[GGA-PBEsol] tetragonal Sn2Y2La2O (space group #139): near-Fermi-level density of states (DOS, window half-width ≈ 0.4 eV) = 0.795 states/eV per atom
[HSE06] Mg3Pd3In (space group R-3m), Au substituting for Pd, 1 in 12: near-Fermi-level density of states (DOS, window half-width ≈ 0.4 eV) = 0.302 states/eV per atom
[OFR2] orthorhombic AuMgBaSiGe (space group #20): near-Fermi-level density of states (DOS, window half-width ≈ 0.4 eV) = 0.285 states/eV per atom
[LDA] CdI2-type ZrTe2, titanium atom occupying a zirconium lattice site, 11.1% Ti: near-Fermi-level density of states (DOS, window half-width ≈ 0.4 eV) = 0.356 states/eV per atom
[HSE12] La2Cu4AlSn3 (space group C222), In substituting for Sn (4-fold site), 1 in 9: near-Fermi-level density of states (DOS, window half-width ≈ 0.4 eV) = 0.307 states/eV per atom
[GGA-PBEsol] monoclinic Si7C (space group #6): near-Fermi-level density of states (DOS, window half-width ≈ 0.4 eV) = 0.119 states/eV per atom
[HSE06] tetragonal GaMoNbTi (space group #99): near-Fermi-level density of states (DOS, window half-width ≈ 0.4 eV) = 0.331 states/eV per atom
[HSE06] tetragonal Hf3Ge2 (space group #127), bismuth atom occupying a hafnium lattice site (4-fold site), 1 in 18: near-Fermi-level density of states (DOS, window half-width ≈ 0.4 eV) = 0.428 states/eV per atom
[rVV10] monoclinic Zr2Se3Te (space group #12), neutral missing selenium atom (site 3 of 3), 36-atom cell: near-Fermi-level density of states (DOS, window half-width ≈ 0.4 eV) = 0.384 states/eV per atom
[GGA-PBEsol] cubic Ir7V (space group #225), neutral antisite vanadium on the iridium sublattice (next to 10 Ir and 2 V), 32-atom cell: near-Fermi-level density of states (DOS, window half-width ≈ 0.4 eV) = 0.843 states/eV per atom
[HSE06+D3(BJ)] monoclinic TaZr3Se7Te (space group #8): near-Fermi-level density of states (DOS, window half-width ≈ 0.4 eV) = 0.232 states/eV per atom
[GGA-PBEsol] hexagonal CuNi3Y2 (space group #194): near-Fermi-level density of states (DOS, window half-width ≈ 0.4 eV) = 0.607 states/eV per atom
[WC] Sr4Pt2Cd6Al5Ga3 (space group Fmm2): near-Fermi-level density of states (DOS, window half-width ≈ 0.4 eV) = 0.441 states/eV per atom
[r²SCAN] monoclinic Pt2S3 (space group #12), boron atom occupying a sulfur lattice site (site 3 of 3), 1 in 18: near-Fermi-level density of states (DOS, window half-width ≈ 0.4 eV) = 0.191 states/eV per atom
[r²SCAN] WTiC2 (space group P31m): near-Fermi-level density of states (DOS, window half-width ≈ 0.4 eV) = 0.408 states/eV per atom
[HSE06] Sc14HfTi (space group Amm2), neutral Sc vacancy (site 1 of 7), 32-atom cell: near-Fermi-level density of states (DOS, window half-width ≈ 0.4 eV) = 1.162 states/eV per atom
[rev-vdW-DF2] tetragonal Al4PdIr3La2 (space group #115), neutral aluminum self-interstitial, 40-atom cell: near-Fermi-level density of states (DOS, window half-width ≈ 0.4 eV) = 0.607 states/eV per atom
[r²SCAN] Nb4O5 (space group P42/nmc), As substituting for O (site 2 of 2), 1 in 20: near-Fermi-level density of states (DOS, window half-width ≈ 0.4 eV) = 0.289 states/eV per atom
[GGA-PBEsol] orthorhombic Ga2PdCa5 (space group #69), indium atom occupying a gallium lattice site, 1 in 8: near-Fermi-level density of states (DOS, window half-width ≈ 0.4 eV) = 0.774 states/eV per atom
[GGA-PBEsol] trigonal V3Nb5C3N5 (space group #156), oxygen atom occupying a carbon lattice site (next to 6 V), 16.7% O: near-Fermi-level density of states (DOS, window half-width ≈ 0.4 eV) = 0.467 states/eV per atom
[MVS] tetragonal Rh2MnTi3 (space group #123), neutral antisite titanium on the manganese sublattice, 24-atom cell: near-Fermi-level density of states (DOS, window half-width ≈ 0.4 eV) = 0.806 states/eV per atom
[r²SCAN+D3(BJ)] monoclinic Ga4Zn4Y3 (space group #12), neutral missing zinc atom, 33-atom cell: near-Fermi-level density of states (DOS, window half-width ≈ 0.4 eV) = 0.330 states/eV per atom
[r²SCAN] tetragonal PtFr5PoO2 (space group #123) (remark: doubtful: the average over energy may be far from the value at the Fermi level itself, and can even change the other way): near-Fermi-level density of states (DOS, window half-width ≈ 0.4 eV) = 0.586 states/eV per atom
[HISS] hexagonal Zn6HfSc2 (space group #191), neutral antisite hafnium on the scandium sublattice, 27-atom cell: near-Fermi-level density of states (DOS, window half-width ≈ 0.4 eV) = 0.470 states/eV per atom